DFT results

Compound	Space group	Case	Method	Remark	Result
aqueous cleavage of the Si-N bond of Si(OH)₃-NHSi(OH)₃ (a cluster model of silicon nitride) by the HO₂⁻ anion with its O-O bond intact	-	1 M etchant, 3 more waters treated explicitly, associative channel	ωB97M-V/C-PCM//B3LYP-D4	this method missed its lab check; the change with temperature is unreliable; ωB97M-V's Si-N barriers are far below those from measured etch rates	log10 of the pseudo-first-order Eyring rate constant per bond in s⁻¹ at 80 °C and 1 mol/L etchant 4.9
hydroxylated α-cristobalite SiO₂(101) (single silanols, 4.9 OH/nm²)	-	Cl atom (in ClOV; bonded to V) of the adsorbed product of the step O-VOCl2* + H → O-VOCl* + HCl (earlier: VOCl3 binds at O-H and loses Cl as HCl), areal coverage of 0.61 per square nanometer	r²SCAN+rVV10	the product may have lower forms	bond length d(Cl-V) 2.22 angstrom; height h above the top non-H atom of the adsorbate-free slab 2.4 angstrom
reaction Ir(C5H5)(cod) + HCOOH → Ir(HCOO)(cod) + C5H6 in the gas phase	-	cod: 1,5-cyclooctadiene	ωB97X-D3(BJ)	-	Ir-O distance (new bond, first product) 2.15 angstrom; Mayer bond order between the newly bonded Ir and O atoms in the first product 0.79; charge on Ir in the first product from Hirshfeld population analysis 0.23 e; H-C bond length in the second product (bond formed by the reaction) 1.11 angstrom; Mayer bond order between the newly bonded H and C atoms in the second product 0.92
gas-phase dissociative electron attachment e⁻ + CrO2(NMe2)2 → CrO2(NMe2) + NMe2⁻	-	-	r²SCAN-D4//ωB97X-D3(BJ)	not checked against measurements; the double hybrid and the other functionals disagree	thermochemical onset at 0 K 2.16 eV
4H-carborundum	-	(As_Si + Cl_C) complex, on the hexagonal site of Si and the quasi-cubic site of C, magnetic moment 0 μB at charge +2 and 1 μB at charge +1, metastable configuration at charge +1	r2SCAN	such energies were too low in their lab check	photon energy of vertical emission on electron capture at charge +2, if radiative 0.32 eV; vertical photoionization energy for electron emission from charge state +1 1.34 eV; vertical photoluminescence energy for hole capture at charge +1 1.26 eV; Franck-Condon photoionization energy for hole release from charge +2 2.29 eV
(In, Ta) co-doped rutile TiO₂ with 1 In and 1 Ta on Ti sites in 16 formula units	-	lowest-energy configuration found, relaxed at zero stress, space group Cm, ideal rutile axes a ≤ b, single domain, clamped, 0 K	PBEsol	the same calculation in r2SCAN+rVV10 missed its lab check; the rutile cell can't hold a distortion that may lower it; functionals disagree on how polar it is; the cell is polar, so this may be a frozen ferroelectric's response; undoped rutile TiO2 comes out much too soft	effective dielectric constant along the b axis over a ±1 MV/cm field range 241; b-axis induced polarization at E = 1 MV/cm (stiffer bias polarity) 21.06 μC/cm²; Wst (1 MV/cm, E ∥ b, stiffer sense) 8.99 J/cm³; induced dipole moment per unit volume at 1 MV/cm along the dielectrically softer sense of b 21.46 μC/cm²; energy stored per unit volume in a 1 MV/cm field along the softer of the ±b directions 9.24 J/cm³
o-hafnium(IV) oxide	Pca2₁	(N_O + Hᵢ) complex, charge -1, spin 1/2, on the O site with 3 Hf at a mean 2.10 Å, about C1 symmetry, nucleus: Hf with 6 O at 2.03 to 2.25 Å and 1 N at 2.17 Å, 3.53 Å from the atom with the most spin	r²SCAN on HSE06 geometries	this charge is never the stable one; the electron may be partly the host's own	spin-up minus spin-down electron count in the atom's Voronoi cell 0.004 electrons
Ni₂Al₃	P3̄m1	vacancy-mediated Co diffusion, on the Ni sublattice, in a pair with one Ni vacancy	optB86b-vdW on r²SCAN geometries	not checked against measurements	solute–vacancy binding energy (positive = attractive) 0.03 eV
amorphous In-Ga-Zn oxide (In:Ga:Zn = 2:3:1)	-	H atom (neighbours Zn at 1.69 Å (which has 3 O), Ga at 1.76 Å (4 O); nearest O at 2.56 and 2.65 Å) at an O vacancy holding one H (charge 0; as H on metal; the missing O was bonded to 1 In, 1 Ga and 1 Zn; nearest metals Ga at 1.9 Å, Zn at 2.0 Å, In at 2.1 Å, In at 3.2 Å and In at 3.2 Å)	LAK on r²SCAN geometries	a learned potential made the glass; it may ionize in a larger cell; this form is never the stable one in HSE06	s contribution to the local spin moment in the PAW sphere 0.015 electrons
a-In–Ga–Zn–O with cation ratio In:Ga:Zn = 3:2:1	-	O atom (bonded to 2 Ga and 1 Zn; 3.28 Å from the defect) at an O vacancy holding one H (charge -1; as H on metal; the missing O was bonded to 1 In, 2 Ga and 1 Zn; nearest metals Ga at 1.8 Å, In at 1.9 Å, Ga at 2.3 Å, Zn at 2.3 Å and Ga at 3.5 Å)	r2SCAN	not checked against measurements; a learned potential made the glass; metals trap two of the electrons, and in HSE06 such forms are almost never as stable as charge +1; without the cell's charged background, about 0.2 eV higher per unit of positive charge; with the core hole its sign may differ	initial-state oxygen 1s core-electron binding energy minus its mean value in the film without defects 0.58 eV; initial-state contribution to the O 1s binding energy shift, referenced to the same atom with no defect present 0.11 eV
single Na atom adsorbed on monolayer 1T-ZrS₂	-	-	rev-vdW-DF2	the same calculation in r2SCAN+rVV10 missed its lab check on barriers	hopping diffusion barrier E_hop along the lowest-barrier direction 0.129 eV
CH₃CH₂O adsorbed on Ir(111) precovered with 1.9 hfac per nm²	-	1.61 nm² cell, hfac: hexafluoroacetylacetonate	rev-vdW-DF2	this method missed its lab check on clean surfaces; the clean surface's cell may differ in width	change in adsorbate binding energy from the clean surface (positive = weakened, negative = strengthened) 0.08 eV
AlN(0001) carrying 3 F per 4 outermost Al	-	recoil ejection of Al from the surface, outward normal kick, Al site with 3 Al-N and 2 Al-F bonds to the surface, 1.69 Å down from the uppermost atom, 1.00 nm² surface cell at 0 K	HSE06 on r²SCAN geometries	not checked against measurements	rigid dissociation energy for loss of neutral Al (no atoms relaxed) 13.51 eV
gaseous NbF5(PMe3)	-	name: pentafluoro(trimethylphosphine)niobium	ωB97X-D3(BJ)	-	Nb Hirshfeld charge 0.96 e; lowest Hirshfeld partial charge on any F atom -0.26 e; most positive Hirshfeld charge on a single F atom -0.25 e; Hirshfeld charge on the trimethylphosphine ligand 0.34 e
*CH₃CH₂CH₂ → *CH₃CHCH₂ + *H on NiAl(100) (Al-terminated)	-	-	rev-vdW-DF2	not checked against measurements	ΔrE for separately adsorbed species -0.37 eV
the reaction RuCl2(CO)3* + Zn* → RuCl(CO)3* + ZnCl* on Ru(0001) precovered with 15.7 Zn per nm²	-	1.59 nm² cell	harmonic transition-state theory on RPBE//rev-vdW-DF2	it may split as it lands; may be too fast, as any rise to the separated fragments isn't counted	log10 of the site-normalized forward rate constant in s⁻¹ at unit coverages, 200 °C 11.6; log10 of the site-normalized forward rate constant in s⁻¹ at unit coverages, 300 °C 11.9; log10 of the site-normalized forward rate constant in s⁻¹ at unit coverages, 400 °C 12.1
gas-phase silyl group transfer between ReF₆ and Si₂Cl₆ producing Re(SiCl₃)F₅ and SiCl₃F	-	-	ωB97M-V//ωB97X-D3(BJ)	not checked against measurements; strong spin-orbit coupling is left out	doublet TS enthalpy relative to isolated reactants (T = 298 K) 228.9 kJ/mol
a-In–Ga–Zn–O with cation ratio In:Ga:Zn = 1:3:6	-	O atom (bonded to 2 Ga and 2 Zn at 1.88 to 2.11 Å), defect-free quenched configuration #8	HSE06 on r²SCAN geometries	such values missed their lab check; a learned potential made the glass	¹⁷O NMR quadrupolar coupling parameter C_Q 1.54 MHz
3C-SiC:S (F-43m, [S] = 1.5×10²¹ cm⁻³, 3.12% of Si sites)	-	periodic array of neutral dopants, at the undoped r2SCAN lattice, a competing form, site symmetry -43m	r2SCAN	not checked against measurements	total energy relative to the favored structure with 3m site symmetry 0.34 eV; ⟨dNN⟩ around S 1.825 angstrom; S displacement from the substitutional site 0.00 angstrom
initially bare a-Al₂O₃ after replacement of 5.4 O/nm² with Cl (2 Cl per O replaced)	-	reaction O(surface) + 2 HCl(g) → 2 Cl(surface) + H2O(g), A = 1.11 nm² per surface cell	rev-vdW-DF2//r²SCAN+rVV10	not checked against measurements; a rebuilt layer, which a real surface needn't reach; one patch of a glass that a learned potential made	average ΔE of reaction over the coverage range from 2.7 per nm² to the present coverage -0.22 eV
Ti5Si3	P63/mcm	K on Si's site	r2SCAN	-	local magnetic moment on K 0.03 μ_B; relaxation volume ΔV_rel 14.1 Å3; shortest K-Ti interatomic distance 2.50 angstrom; shortest K-Si interatomic distance 3.18 angstrom
Ru substituting for Sc at the coincidence interface of Al3Sc(111) with Ti(0001)	-	one solute atom per 0.87 nm², matched at 1:4 surface cells, rotated by 0°, Ti strained by -1.6% and -1.6%	PBEsol	not checked against measurements; an idealized interface, with no sites tried inside the Ti	min E_seg vs. substitutional solute in bulk Al₃Sc (E_seg < 0: segregation favored) -1.42 eV
ZnInGaO4	R3m	P on In's site, ordered model, charge +2, no free-carrier scattering, 1e20 defects/cm³	HSE06 (partly with r²SCAN force constants) + T-matrix and Boltzmann transport	the same calculation in r2SCAN missed its lab check on dopants that give free carriers; the defect's scattering is probably a little low; the real, disordered material conducts heat much less well	lattice contribution to the thermal conductivity in the c direction at room temperature 14.0 W/m·K
amorphous In-Ga oxide (In:Ga = 1:1)	-	In atom (neighbours O at 2.06, 2.08, 2.15, 2.24, 2.40 and 2.56 Å; nearest metal Ga at 3.06 Å; 5.25 Å from the defect) at an O vacancy holding one H (charge 0; as H on metal; the missing O was bonded to 3 In and 1 Ga; nearest metals Ga at 2.1 Å, In at 2.5 Å, In at 2.7 Å, In at 3.2 Å and In at 3.2 Å)	HSE06 on r²SCAN geometries	not checked against measurements; a learned potential made the glass; this method's Ga and In couplings were 30 to 70% too small in two measured radicals; the isotropic part lacks core polarization; this form is never the stable one in HSE06	isotropic part of the ¹¹⁵In hyperfine tensor 48.6 MHz; ¹¹⁵In hyperfine interaction along the principal axis of weakest coupling 44.4 MHz; A_mid(¹¹⁵In) (hyperfine principal value of intermediate magnitude) 44.6 MHz; largest-magnitude principal value of the ¹¹⁵In hyperfine tensor 56.7 MHz
La₂Hf₂O₇ (amorphous)	-	reaction Hf-O + H2 → Hf-H + H-O of one molecule with one Hf-O bond, at one 2.15 Å bond picked for a low transition state and for a low product, with the attacked Hf bonded to 6 O, and the leaving O to 2 Hf and 2 La at angles of 90°, 123° and 126° to the bond	r²SCAN on r²SCAN+rVV10 geometries	barely checked against measurements; a learned potential made the glass; other bonds change too; probably about 0.2 eV too low, to judge by coupled cluster on molecules; the search is unsure in glasses with a metal	Ea (from the molecule's lowest state next to the bond) 0.12 eV
clean wz-ZnO(101̄0) surface	-	C atom (bonded to 3 H and C) of intact adsorbed EtOH, areal coverage of 0.75 per square nanometer	r²SCAN+rVV10	-	minimum bond distance r_min(C–H) 1.09 angstrom; longest C–H bond 1.10 angstrom; d_C-C 1.52 angstrom; height h above the top non-H atom of the adsorbate-free slab 2.4 angstrom
Zn₂SiO₄ (amorphous)	-	reaction Zn-O + HF → Zn-F + H-O of one molecule with one Zn-O bond, one representative scissile bond (1.95 Å), attacked Zn centre bound to 4 O, leaving-group O bound to 1 Si and 2 Zn at 109° and 135° to the scissile bond	r²SCAN+rVV10	this method missed its lab check on reaction energies; a learned potential made the glass; other bonds change too; the search is unsure in glasses with a metal; the attacked bond doesn't fully break	free energy change of the reaction at 25 °C with every gaseous species at 1 bar 0.77 eV; free energy change of the reaction at 400 °C with every gaseous species at 1 bar 1.37 eV; free energy change of the reaction at 900 °C with every gaseous species at 1 bar 2.15 eV
a-In–Ga–Zn–O with cation ratio In:Ga:Zn = 2:1:3	-	Zn atom (bonded to 4 O; to 5 O without the defect; 2.45 Å from the defect) at an O vacancy holding two H (charge +2; as one H on metal and a hydroxyl; the missing O was bonded to 3 In and 1 Zn; nearest metals In at 2.1 Å, In at 2.1 Å, Zn at 2.5 Å, In at 2.6 Å and Zn at 3.2 Å)	r2SCAN	not checked against measurements; a learned potential made the glass; without the cell's charged background, about 0.2 eV higher per unit of positive charge; with the core hole its sign may differ	initial-state zinc 1s core-electron binding energy minus its mean value in the film without defects 0.19 eV; initial-state contribution to the Zn 1s binding energy shift, referenced to the same atom with no defect present 0.28 eV
V_As near the interface of coherently strained Al₀.₂₅Ga₀.₇₅As on GaAs(001)	-	distance from interface 1 into GaAs = 6.4 Å, 4 bonds to Ga	TASK	one site in one model; the same calculation in HSE06 missed its lab check	+1/-1 trap level above the GaAs valence band edge 0.63 eV
bond-breaking step that turns adsorbed RuCl₃ into adsorbed RuCl₂ plus chlorine adatom on Al/Ru-terminated RuAl(110)	-	-	harmonic transition-state theory on rev-vdW-DF2	this method missed its lab check on barriers	log10(k1/s⁻¹), forward step, T = 200 °C 11.4; log10(k1/s⁻¹), forward step, T = 300 °C 11.6; log10(k1/s⁻¹), forward step, T = 400 °C 11.8; 300 °C reverse rate constant per site at unit coverages, log10(k/s⁻¹) 7.4
wurtzite gallium mononitride	P6₃mc	Mo_Ga, charge +2, spin 1/2, about Cs symmetry, nucleus: N with 1 Mo at 1.91 Å and 3 Ga at 2.01 to 2.05 Å, 1.91 Å from the atom with the most spin, mean of 2 alike	r²SCAN on HSE06 geometries	-	e²Qq/h (¹⁴N) 0.70 MHz; spin-up minus spin-down electron count in the atom's Voronoi cell 0.032 electrons
a single Zr adatom on bare TiC(100)	-	-	r²SCAN+rVV10	-	adatom–C bond length (shortest) at the lowest-barrier diffusion transition state 1.97 angstrom; zTS − z_top(clean) for the lowest-barrier hop 2.01 angstrom; Bader charge at the saddle point of the lowest-barrier hop 0.85 e; Hirshfeld spin moment (absolute value) of the diffusing adatom at the top of the lowest hopping barrier 1.40 μ_B